Computed values

- bare (110)-oriented tantalum surface, surface Ta atom (bonded to 10 Ta, and to 2 O of the adsorbate; 0.1 Å above the adsorbate-free surface's top heavy atom; one of 2 alike) beside reacted O3 (split into 3 × O (on Ta)), adsorbed at a surface density of 0.81 × 10¹⁴ per cm²: r²SCAN+rVV10 (remark: other products may be lower) d$_{min}$(Ta–Ta) 2.82 angstrom, largest bond length d(Ta–Ta) 3.51 angstrom, d$_{min}$(Ta_surf–O_ads) 2.05 angstrom, max. Ta-O bond length (substrate-adsorbate) 2.07 angstrom